crystal, symmetry, theory, remark, LiH3O2–LiH3S2 mixing energy (C2/m endmembers as reference) [meV atom⁻¹]
Li2H6SO3, "Amm2, #38", r2SCAN+D3(BJ), doubtful: the cell and its end members may not have kept one structure, 13.93